First-principles data

Task: estimate the r²SCAN with spin–orbit coupling result for electrons in RbPt2Se3 [R-3m] (remark: The undoped crystal's own electrons and holes change the coefficient by 10 μV/K or more up to 10¹⁸ per cm³ at 900 K, and the second set's often at heavier doping and lower temperature too. Those values hang on the gap, and on giving electrons and holes the same relaxation time. r2SCAN usually makes a gap too narrow. HSE06 gives these bands a gap of 1.53 eV).
Answer: peak τ-scaled power factor σS²/τ at room temperature 9.0 ×10¹⁰ W/(m K² s), peak τ-scaled power factor σS²/τ at 600 K 24 ×10¹⁰ W/(m K² s) and peak τ-scaled power factor σS²/τ at 900 K 37 ×10¹⁰ W/(m K² s)

Q: What does HSE06 with spin–orbit coupling give for hole carriers in K3YV2O8 [P-3m1, no. 164]?
A: The peak τ-scaled power factor σS²/τ at room temperature is 25 ×10¹⁰ W/(m K² s), the peak τ-scaled power factor σS²/τ at 600 K is 32 ×10¹⁰ W/(m K² s) and the peak τ-scaled power factor σS²/τ at 900 K is 33 ×10¹⁰ W/(m K² s).

Q: What does HSE06 with spin–orbit coupling give for holes in TaRhSi [Pnma]?
A: The peak τ-scaled power factor σS²/τ at room temperature is 0.57 ×10¹⁰ W/(m K² s), the peak τ-scaled power factor σS²/τ at 600 K is 0.97 ×10¹⁰ W/(m K² s) and the peak τ-scaled power factor σS²/τ at 900 K is 1.0 ×10¹⁰ W/(m K² s).

Q: What does r²SCAN with spin–orbit coupling give for electrons in Sr5SnSe6 [C2/m]?
A: The peak τ-scaled power factor σS²/τ at room temperature is 10 ×10¹⁰ W/(m K² s), the peak τ-scaled power factor σS²/τ at 600 K is 28 ×10¹⁰ W/(m K² s) and the peak τ-scaled power factor σS²/τ at 900 K is 46 ×10¹⁰ W/(m K² s).

Q: What does r²SCAN with spin–orbit coupling give for hole carriers in holmium oxychloride [P4/nmm, no. 129]?
A: The peak τ-scaled power factor σS²/τ at room temperature is 20 ×10¹⁰ W/(m K² s), the peak τ-scaled power factor σS²/τ at 600 K is 50 ×10¹⁰ W/(m K² s) and the peak τ-scaled power factor σS²/τ at 900 K is 68 ×10¹⁰ W/(m K² s).

Task: estimate the HSE06 with spin–orbit coupling result for n-type carriers in ilmenite-type zinc metatitanate [R-3, no. 148].
Answer: peak τ-scaled power factor σS²/τ at room temperature 36 ×10¹⁰ W/(m K² s), peak τ-scaled power factor σS²/τ at 600 K 44 ×10¹⁰ W/(m K² s) and peak τ-scaled power factor σS²/τ at 900 K 45 ×10¹⁰ W/(m K² s)

Task: estimate the r²SCAN with spin–orbit coupling result for n-type carriers in CaZnO2 [P3_121, no. 152].
Answer: peak τ-scaled power factor σS²/τ at room temperature 2.6 ×10¹⁰ W/(m K² s), peak τ-scaled power factor σS²/τ at 600 K 7.3 ×10¹⁰ W/(m K² s) and peak τ-scaled power factor σS²/τ at 900 K 13 ×10¹⁰ W/(m K² s)

Task: estimate the r²SCAN with spin–orbit coupling result for n-type carriers in half-Heusler lithium zinc arsenide [F-43m, no. 216].
Answer: maximum power factor per unit relaxation time (PF/τ) for Seebeck magnitudes ≥ 100 μV/K at room temperature 1.2 ×10¹⁰ W/(m K² s) and maximum power factor per unit relaxation time (PF/τ) for Seebeck magnitudes ≥ 100 μV/K at 600 K 22 ×10¹⁰ W/(m K² s)

Task: estimate the r²SCAN with spin–orbit coupling result for n-type carriers in K2NaGaAs2 [Ibam, no. 72].
Answer: peak τ-scaled power factor σS²/τ at room temperature 23 ×10¹⁰ W/(m K² s), peak τ-scaled power factor σS²/τ at 600 K 49 ×10¹⁰ W/(m K² s) and peak τ-scaled power factor σS²/τ at 900 K 66 ×10¹⁰ W/(m K² s)

Task: estimate the DFT-HSE06 result for hole carriers in SmCuPb [P6_3mc, no. 186].
Answer: peak τ-scaled power factor σS²/τ at room temperature 0.32 ×10¹⁰ W/(m K² s), peak τ-scaled power factor σS²/τ at 600 K 0.51 ×10¹⁰ W/(m K² s) and peak τ-scaled power factor σS²/τ at 900 K 1.8 ×10¹⁰ W/(m K² s)

Task: estimate the HSE06 with spin–orbit coupling result for n-type carriers in lithium orthoniobate [P2/c, no. 13].
Answer: peak τ-scaled power factor σS²/τ at room temperature 14 ×10¹⁰ W/(m K² s), peak τ-scaled power factor σS²/τ at 600 K 27 ×10¹⁰ W/(m K² s) and peak τ-scaled power factor σS²/τ at 900 K 30 ×10¹⁰ W/(m K² s)

Task: estimate the r²SCAN with spin–orbit coupling result for electrons in NbO2 [C2/m] (remark: The undoped crystal's own electrons and holes change the coefficient by 10 μV/K or more up to 10²⁰ per cm³ at 300 K, up to 10²¹ at 600 K and up to 10²¹ at 900 K, and the second set's often at heavier doping and lower temperature too. Those values hang on the overlap, and on giving electrons and holes the same relaxation time. r2SCAN can close a real gap. HSE06 gives these bands a gap of 0.33 eV).
Answer: peak τ-scaled power factor σS²/τ at room temperature 5.0 ×10¹⁰ W/(m K² s), peak τ-scaled power factor σS²/τ at 600 K 8.4 ×10¹⁰ W/(m K² s) and peak τ-scaled power factor σS²/τ at 900 K 8.7 ×10¹⁰ W/(m K² s)

Task: estimate the HSE06 with spin–orbit coupling result for holes in SrB6 [Pm-3m].
Answer: peak τ-scaled power factor σS²/τ at room temperature 13 ×10¹⁰ W/(m K² s), peak τ-scaled power factor σS²/τ at 600 K 39 ×10¹⁰ W/(m K² s) and peak τ-scaled power factor σS²/τ at 900 K 71 ×10¹⁰ W/(m K² s)

Task: estimate the HSE06 with spin–orbit coupling result for hole carriers in BaCaZnSb2 [Cmc2_1, no. 36].
Answer: maximum power factor per unit relaxation time (PF/τ) for Seebeck magnitudes ≥ 100 μV/K at room temperature 2.8 ×10¹⁰ W/(m K² s)

Task: estimate the r²SCAN with spin–orbit coupling result for n-type carriers in B1 silver fluoride (remark: The undoped crystal's own electrons and holes change the coefficient by 10 μV/K or more up to 10²⁰ per cm³ at 300 K, up to 10²⁰ at 600 K and up to 10²⁰ at 900 K, and the second set's often at heavier doping and lower temperature too. Those values, of which some even have their sign reversed, hang on the overlap, and on giving electrons and holes the same relaxation time. r2SCAN can close a real gap. HSE06 gives these bands a gap of 1.31 eV).
Answer: peak τ-scaled power factor σS²/τ at room temperature 1.7 ×10¹⁰ W/(m K² s), peak τ-scaled power factor σS²/τ at 600 K 5.0 ×10¹⁰ W/(m K² s) and peak τ-scaled power factor σS²/τ at 900 K 8.8 ×10¹⁰ W/(m K² s)

Q: What does HSE06 with spin–orbit coupling give for electrons in Na2SrMg(PO4)2 [C2/c]?
A: The peak τ-scaled power factor σS²/τ at room temperature is 2.8 ×10¹⁰ W/(m K² s), the peak τ-scaled power factor σS²/τ at 600 K is 8.1 ×10¹⁰ W/(m K² s) and the peak τ-scaled power factor σS²/τ at 900 K is 15 ×10¹⁰ W/(m K² s).

Q: What does r²SCAN with spin–orbit coupling give for electrons in C3H5LiO2 [P21/c]?
A: The peak τ-scaled power factor σS²/τ at room temperature is 5.6 ×10¹⁰ W/(m K² s), the peak τ-scaled power factor σS²/τ at 600 K is 8.6 ×10¹⁰ W/(m K² s) and the peak τ-scaled power factor σS²/τ at 900 K is 11 ×10¹⁰ W/(m K² s).

Task: estimate the HSE06 with spin–orbit coupling result for hole carriers in dolomite-type CaSn(BO3)2.
Answer: peak τ-scaled power factor σS²/τ at room temperature 26 ×10¹⁰ W/(m K² s), peak τ-scaled power factor σS²/τ at 600 K 40 ×10¹⁰ W/(m K² s) and peak τ-scaled power factor σS²/τ at 900 K 43 ×10¹⁰ W/(m K² s)

Task: estimate the HSE06 with spin–orbit coupling result for hole carriers in sylvanite (AgAuTe4).
Answer: peak τ-scaled power factor σS²/τ at room temperature 12 ×10¹⁰ W/(m K² s), peak τ-scaled power factor σS²/τ at 600 K 34 ×10¹⁰ W/(m K² s) and peak τ-scaled power factor σS²/τ at 900 K 63 ×10¹⁰ W/(m K² s)

Q: What does r²SCAN with spin–orbit coupling give for n-type carriers in Ca2PO3N [Pnma, no. 62]?
A: The maximum power factor per unit relaxation time (PF/τ) for Seebeck magnitudes ≥ 100 μV/K at room temperature is 3.2 ×10¹⁰ W/(m K² s).

Q: What does r²SCAN with spin–orbit coupling give for n-type carriers in tin monoxide [Pbcm, no. 57]?
A: The maximum power factor per unit relaxation time (PF/τ) for Seebeck magnitudes ≥ 100 μV/K at room temperature is 14 ×10¹⁰ W/(m K² s).

Task: estimate the r²SCAN with spin–orbit coupling result for holes in SnGe7Te8 [R3m] (remark: The undoped crystal's own electrons and holes change the coefficient by 10 μV/K or more up to 10¹⁸ per cm³ at 600 K and up to 10¹⁹ at 900 K, and the second set's often at heavier doping and lower temperature too. Those values hang on the gap, and on giving electrons and holes the same relaxation time. r2SCAN usually makes a gap too narrow. HSE06 gives these bands a gap of 0.53 eV).
Answer: maximum power factor per unit relaxation time (PF/τ) for Seebeck magnitudes ≥ 100 μV/K at room temperature 18 ×10¹⁰ W/(m K² s)

Q: What does HSE06 with spin–orbit coupling give for n-type carriers in KNaTiO3 [C2/c, no. 15] (remark: The electrons are so heavy that they may hop rather than move in bands, which the calculation assumes)?
A: The peak τ-scaled power factor σS²/τ at room temperature is 8.5 ×10¹⁰ W/(m K² s), the peak τ-scaled power factor σS²/τ at 600 K is 15 ×10¹⁰ W/(m K² s) and the peak τ-scaled power factor σS²/τ at 900 K is 16 ×10¹⁰ W/(m K² s).

Task: estimate the HSE06 with spin–orbit coupling result for n-type carriers in cubic lead titanate.
Answer: peak τ-scaled power factor σS²/τ at room temperature 42 ×10¹⁰ W/(m K² s), peak τ-scaled power factor σS²/τ at 600 K 82 ×10¹⁰ W/(m K² s) and peak τ-scaled power factor σS²/τ at 900 K 120 ×10¹⁰ W/(m K² s)

Task: estimate the HSE06 with spin–orbit coupling result for hole carriers in Ba4AgAuO6 [Cmcm, no. 63].
Answer: peak τ-scaled power factor σS²/τ at room temperature 7.8 ×10¹⁰ W/(m K² s), peak τ-scaled power factor σS²/τ at 600 K 19 ×10¹⁰ W/(m K² s) and peak τ-scaled power factor σS²/τ at 900 K 30 ×10¹⁰ W/(m K² s)

Q: What does r²SCAN with spin–orbit coupling give for n-type carriers in PtGeO4 [C2/m, no. 12]?
A: The maximum power factor per unit relaxation time (PF/τ) for Seebeck magnitudes ≥ 100 μV/K at room temperature is 5.0 ×10¹⁰ W/(m K² s).

Q: What does HSE06 with spin–orbit coupling give for n-type carriers in magnesium dimolybdate [P2_1/c, no. 14]?
A: The peak τ-scaled power factor σS²/τ at room temperature is 12 ×10¹⁰ W/(m K² s), the peak τ-scaled power factor σS²/τ at 600 K is 18 ×10¹⁰ W/(m K² s) and the peak τ-scaled power factor σS²/τ at 900 K is 19 ×10¹⁰ W/(m K² s).

Q: What does r²SCAN with spin–orbit coupling give for hole carriers in silver hexafluorotantalate [R-3, no. 148] (remark: The holes are so heavy that they may hop rather than move in bands, which the calculation assumes)?
A: The peak τ-scaled power factor σS²/τ at room temperature is 18 ×10¹⁰ W/(m K² s), the peak τ-scaled power factor σS²/τ at 600 K is 15 ×10¹⁰ W/(m K² s) and the peak τ-scaled power factor σS²/τ at 900 K is 11 ×10¹⁰ W/(m K² s).

Task: estimate the r²SCAN with spin–orbit coupling result for hole carriers in BaAg2SnSeS3 [P1, no. 1] (remark: The undoped crystal's own electrons and holes change the coefficient by 10 μV/K or more up to 10¹⁸ per cm³ at 900 K, and the second set's often at heavier doping and lower temperature too. Those values hang on the gap, and on giving electrons and holes the same relaxation time. r2SCAN usually makes a gap too narrow. HSE06 gives these bands a gap of 1.21 eV).
Answer: peak τ-scaled power factor σS²/τ at room temperature 2.9 ×10¹⁰ W/(m K² s), peak τ-scaled power factor σS²/τ at 600 K 8.1 ×10¹⁰ W/(m K² s) and peak τ-scaled power factor σS²/τ at 900 K 14 ×10¹⁰ W/(m K² s)

Task: estimate the r²SCAN with spin–orbit coupling result for hole carriers in NaLi2BP2O8 [P-1, no. 2].
Answer: peak τ-scaled power factor σS²/τ at room temperature 6.2 ×10¹⁰ W/(m K² s), peak τ-scaled power factor σS²/τ at 600 K 9.8 ×10¹⁰ W/(m K² s) and peak τ-scaled power factor σS²/τ at 900 K 10 ×10¹⁰ W/(m K² s)

Task: estimate the HSE06 with spin–orbit coupling result for electrons in NaIn [Fd-3m].
Answer: peak τ-scaled power factor σS²/τ at room temperature 8.3 ×10¹⁰ W/(m K² s), peak τ-scaled power factor σS²/τ at 600 K 31 ×10¹⁰ W/(m K² s) and peak τ-scaled power factor σS²/τ at 900 K 62 ×10¹⁰ W/(m K² s)

Task: estimate the HSE06 with spin–orbit coupling result for n-type carriers in CaCu2F8 [I422, no. 97].
Answer: peak τ-scaled power factor σS²/τ at room temperature 15 ×10¹⁰ W/(m K² s), peak τ-scaled power factor σS²/τ at 600 K 20 ×10¹⁰ W/(m K² s) and peak τ-scaled power factor σS²/τ at 900 K 18 ×10¹⁰ W/(m K² s)